First-principles data

crystal; space group; theory; remark; net moment [μB per atom]
antiperovskite tetracobalt nitride; -; r²SCAN; -; 1.37
LiBa3Cu2Se3F3; Pmmn, #59; HSE; -; 0.00
SrAl2S4 (strontium thioaluminate); C2/c, #15; r²SCAN; -; 0.00
antiperovskite Ba3SnO; -; r²SCAN+rVV10; -; 0.00
CuMgBeAlS4; I-4, #82; r²SCAN; -; 0.00
HfZr3C3; Pm-3m, #221; r²SCAN; -; 0.00
Rb2NaInAs2; Ibam; r²SCAN+rVV10; -; 0.00
K2Mg5SnO8; R-3m, #166; r²SCAN+rVV10; -; 0.00
CsBiO2; Pbcm, #57; r²SCAN+rVV10; -; 0.00
CoNi2Pd; P4/mmm, #123; r²SCAN; -; 0.98
Mg2Hf3O8; P4332; r²SCAN; -; 0.00
NaCa3AlAs2Se2; P21/c, #14; r²SCAN+rVV10; -; 0.00
YBiO; P4/nmm, #129; r²SCAN; -; 0.00
Cu2Cd3Ge4S12; I-4, #82; r²SCAN; -; 0.00
TiB; Cmcm; r²SCAN; -; 0.00
RbRu2O6; Fd-3m, #227; r²SCAN; -; 0.00
BiNiPd2Te3; P3m1; GGA-PBEsol; -; 0.00
Cs2LiY3Se6; P321, #150; r²SCAN+rVV10; -; 0.00
Ni8CrGe7Te8O48; P312, #149; r²SCAN+U; the magnetic order is undecided; 0.08
K2S3O10; P-1, #2; r²SCAN+rVV10; -; 0.00
CaSiN2; I-42d; r²SCAN; -; 0.00
TlZr2Se4; Cmcm, #63; r²SCAN+rVV10; -; 0.00
Ti4VAl10Ge5; I4/m, #87; r²SCAN; -; 0.08
GeOF2; Pnma; r²SCAN+rVV10; -; 0.00